Simulation summary

1. C49 ZrSi2, neutral vacant Si site (Va_Si) (next to 2 Si and 6 Zr), 30-atom cell, Si-rich: rSCAN (remark: doubtful: it includes the strain energy of another functional's geometry) formation enthalpy 1.1 eV
2. NbWN2Cl2 [Cm], 2D form, 2 layers: PBE+D3(BJ) (remark: doubtful) work function Φ 4.1 eV